{"compound": "adsorbate-free (111) surface of CoSi2 with Si/Co/Si as its top three atomic layers", "system": "surface Si atom (bonded to 3 Co and 3 Si, and to Cl of the adsorbate; level with the adsorbate-free surface's top heavy atom) beside intact adsorbed WCl5, adsorption density 0.91 nm⁻²", "method": "r²SCAN ΔSCF on r²SCAN+rVV10 geometries", "remark": "its lab check passed, but had no case like this; may be in another magnetic state; at best metastable, as a reacted form is lower", "binding energy of the Si 2p3/2 photoemission line (zero at the Fermi level, calibrated using one measured line) [eV]": 99.40, "Si 2p3/2 CLS relative to the substrate component [eV]": 0.01, "Si 2p3/2 initial-state shift vs. the substrate line [eV]": 0.37, "final-state term of ΔE_B(Si 2p3/2) relative to the substrate peak [eV]": -0.36}
{"compound": "mono-H-terminated Ge(100)-(2×1) (one H bonded to each dimer atom)", "system": "etch step (*Ge)2GeBr2 + Br(g) → (*Ge)GeBr3 + *Ge• (Br• breaking the Ge-Ge back bond; once the site has reacted with 1 HBr), lateral cell area of 1.28 nm²", "method": "HSE06-D3(BJ)//r²SCAN+rVV10", "remark": "not checked against measurements; the path was followed in a higher electronic state; without the halogen atom's spin-orbit coupling", "reaction energy relative to the separated reactants [eV]": -1.26}
{"compound": "Rh in place of one Ta atom 4.2 Å below the Si-terminated TaSi2(10-12) surface", "method": "r²SCAN+rVV10 on rescaled rev-vdW-DF2 geometries", "remark": "the same calculation in rev-vdW-DF2 missed its lab check on pure metals", "substitution energy E_sub (Rh on the Ta site, elemental solid reference states) [eV]": 1.03}
{"compound": "AlI3 adsorbed on Al/Ir-terminated IrAl(110) precovered with 9.8 F per nm²", "system": "1.02 nm² cell", "method": "RPBE//rev-vdW-DF2", "remark": "the same calculation in rev-vdW-DF2 missed its lab check on clean surfaces; the surface itself rearranges; the layer rearranges into a higher form than its reference, and a lower one may exist; an adsorbate has partly split; it may split as it lands; a ligand has nearly left the adsorbed molecule; the layer has a lower arrangement that the search missed; the search may have missed a lower arrangement of the layer; may include a further rebuilding of the surface", "adsorption energy (negative values indicate binding) [eV]": -1.59}